r2SCAN run on MnCu2SnTe3Se (Cm), on the lattice of MgCu2SnTe3Se finished: net magnetic moment = 0.62 μB/atom
WC run on Zn2Pt2Rh2VNb (C222) finished: net magnetic moment = 0.07 μB/atom
PBEsol+SOC run on Al3FeZrY (R3m) finished: net magnetic moment = 0.25 μB/atom
PBEsol run on Ni5Pt (P-6m2), -0.75% isotropic strain within the (0001) plane finished: net magnetic moment = 0.60 μB/atom
r2SCAN run on InCd2Co4Mn (Pmmm), at the lattice parameters of MnCo4Al2In finished: net magnetic moment = 1.05 μB/atom
SOGGA11 run on Mg3Sc4Rh (P4/mmm) (remark: doubtful) finished: net magnetic moment = 0.00 μB/atom
HSE06 run on FeRuSrB2 (I-4m2) finished: net magnetic moment = 0.40 μB/atom
PBEsol+SOC run on AlFe3V2 (P4/mmm) finished: net magnetic moment = 0.13 μB/atom